At the PBEsol on HSE06 geometries level, a Ga–F defect pair (Ga_In–F_i) in bixbyite indium sesquioxide (charge 0, spin 1/2, on the In site with 6 O at a mean 2.18 Å, about C1 symmetry, nucleus: In with 6 O at 2.13 to 2.24 Å, 4.47 Å from the atom with the most spin) shows a quadrupole coupling eQVzz/h of ¹¹⁵In of 129 MHz and a net spin on the atom (in its Voronoi cell) of 0.004 electrons. According to DD-PBE0 on HSE06 geometries, In on Sn's site in rutile SnO2 (space group P42/mnm) (charge 0, spin 1/2, about Cs symmetry, nucleus: In with 6 O at 2.09 to 2.29 Å, part of the defect, 2.29 Å from the atom with the most spin) has a quadrupole coupling eQVzz/h of ¹¹⁵In of 158 MHz and a net spin on the atom (in its Voronoi cell) of -0.004 electrons.